First-principles data

## otherwise clean GaN(10-10), band of the antisymmetric Ga-N stretch of NH bonded to three Ga (mixed with the skeletal bend at NH bonded to three Ga; one mode per cell) at the reacting site before the step H* + H* → H2(g) (at two bonded surface atoms (Ga-H and N-H)), cell area 1.3 nm²
r2SCAN+rVV10 results
remark: less sure, as it couples to atoms that were held
relative weight of the specified vibration in the band: 78 %

## baddeleyite (ZrO2), complex formed by a N dopant on an O site and a Cl dopant on an O site (N(O)–Cl(O)), charge -1, spin 1/2, on the O site with 4 Zr at a mean 2.21 Å and the O site with 3 Zr at a mean 2.09 Å, about C1 symmetry, nucleus: Cl with 3 Zr at 2.42 to 2.63 Å, 2 O at 2.63 to 2.69 Å and 1 N at 2.70 Å, part of the defect, 2.42 Å from the atom with the most spin
DD-PBE0 on HSE06 geometries results
eQV_zz/h for ³⁵Cl: 10.7 MHz
∫(ρ↑ − ρ↓) dV over the atom's Voronoi cell: 0.015 electrons

## diamond(100)-(2×1), with one H on each dimer atom, after replacing 15.8 H per nm² by F, reaction H(surface) + 1/2 F2(g) → F(surface) + 1/2 H2(g), 1.01 nm² cell
RPBE//r2SCAN+rVV10 results
remark: r2SCAN+rVV10 missed its lab check on metals
integral reaction energy at this coverage, averaged from zero coverage: -1.45 eV

## wurtzite AlN [P63mc], C on N's site next to Hf on Al's site, charge -1, spin 1/2, about Cs symmetry, nucleus: Al with 4 N at 1.90 to 1.94 Å, 2.95 Å from the atom with the most spin, mean of 2 alike
DD-PBE0 on HSE06 geometries results
e²qQ/h of ²⁷Al: -1.77 MHz
∫(ρ↑ − ρ↓) dV over the atom's Voronoi cell: 0.150 electrons

## coherent, periodic (110) multilayer of perovskite-phase SrTiO3 and SrHfO3, 1/3 stacking of cation planes, stress-free, space group P21, pseudocubic axes a ≤ b, single domain, 0 K, fixed strain
DFT-PBEsol results
remark: not checked against measurements; the cell is polar, so this may be a frozen ferroelectric's response; omits the quantum motion that keeps real SrTiO3 non-polar
dielectric constant perpendicular to the layers from a finite difference between ±1 MV/cm: 40.6
P(1 MV/cm) − P(0) normal to the layers: 3.51 μC/cm2
energy storage density at 1 MV/cm perpendicular to the layers: 1.75 J/cm³

## gaseous SO2, name: sulfur dioxide
binary-encounter-Bethe (BEB) theory on G0W0 levels//ωB97X-D3(BJ) results
remark: this method missed its lab check
peak value of the total electron ionisation cross-section Q_ion: 5.60 Å²

## bond-cleaving attack of HF, accompanied by HCl, on the Si–N bond of the Si3N4 cluster model Si(NHSiH3)(NH2)2-NHSiH3 in water, explicit solvation by 3 extra waters, 1 molar etchant in preassociated form, associative channel
ωB97M-V/SMD//B3LYP-D4 results
remark: this method missed its lab check
electronic energy of the reactant complex relative to the isolated reactants: -105.8 kJ/mol
electronic energy of TS1 (Si–F bond formation) relative to the isolated reactants: -99.9 kJ/mol
first-intermediate (adduct) electronic energy relative to the free reactants: -197.6 kJ/mol
electronic energy of transition state 2, where the silicon–oxygen bond forms, relative to infinitely separated reactants: -159.0 kJ/mol
ΔE_elec of INT2 (adduct) vs. separated reactants: -169.7 kJ/mol
E_rel of TS3 (2 H transfers, electronic energy, zero at isolated reactants): -142.9 kJ/mol

## initially bare Ru(10-10), then modified (added O: 2.2 per nm²), recoil ejection of O from the surface, kick along the outward normal to the O atom, which has 3 O-Ru bonds to the surface and is outermost, 0.92 nm² cell at 0 K, one trajectory after a recoil of 6.315 eV
r2SCAN molecular dynamics results
peak pull-back force F_max(O): 4.54 eV/Å
height gained by the oxygen atom at the force maximum: 0.80 angstrom
polar ejection angle θ as the O clears the surface: 45 °
lateral KE of the ejected O as it comes clear: 0.32 eV
lattice kinetic energy as the departing O atom clears the slab: 0.09 eV
maximum substrate atom displacement at the moment of O escape: 0.15 angstrom

## amorphous In-Ga oxide (In:Ga = 1:5), O atom (bonded to 1 In and 2 Ga; 2.80 Å from the defect) at interstitial H (charge -1; as a hydroxyl; nearest metals Ga at 2.2 Å, Ga at 2.3 Å, Ga at 2.3 Å, Ga at 2.6 Å and Ga at 2.7 Å)
HSE06 on r2SCAN geometries results
remark: such values missed their lab check; a learned potential made the glass; metals trap two of the electrons, and in HSE06 such forms are almost never as stable as charge +1; includes a lasting rearrangement of the glass
¹⁷O quadrupolar coupling constant C_Q: 3.73 MHz

## amorphous InGaZnO4 capped with amorphous Al2O3, O atom (bonded to 1 Al at 1.76 Å and 2 In at 2.00 to 2.15 Å; 4.5 Å from the defect's centre; 2.0 Å into the amorphous InGaZnO4 from the interface) at an O vacancy with added 2 Cl (charge +2; 1.2 Å into the amorphous InGaZnO4 from the interface) in a stack
DFT-HSE06 results
remark: one small model of the interface; includes a wider rearrangement of the stack
q_IAO(O) in the ground state: -0.86 e

## intact Si-O bond near the interface of m-HfO2(001) on amorphous SiO2, 0.6 Å into the amorphous SiO2 from interface 2, total charge 0, reaction: Si-O + H2 → Si-H + H-O
r2SCAN+rVV10 + transition-state theory with a kT/h prefactor results
remark: one path at one site in one model; the bonds that change differ from those named; not checked against measurements
log10 of the ZPE-corrected forward rate constant in s⁻¹ at 125 °C: -27.2
log10 of the ZPE-corrected forward rate constant in s⁻¹ at 400 °C: -10.6
base-10 logarithm of the reverse rate constant (s⁻¹) including zero-point energy at 125 °C: 3.3
base-10 logarithm of the reverse rate constant (s⁻¹) including zero-point energy at 400 °C: 7.5

## wz-ZnO:Li,Al with 8.33% Li and 8.33% Al as percentages of all cation sites, zero stress, single Zn40Li4Al4O48 SQS, homogeneous polarization switching via the nonpolar h-BN-like phase
DFT-PBEsol results
remark: the same calculation in r2SCAN+rVV10 missed its lab check; real films switch at far lower fields
E_c (intrinsic, max. path slope, forward): 15.7 MV/cm
backward intrinsic coercive field (maximum-slope estimate from the switching path): 14.8 MV/cm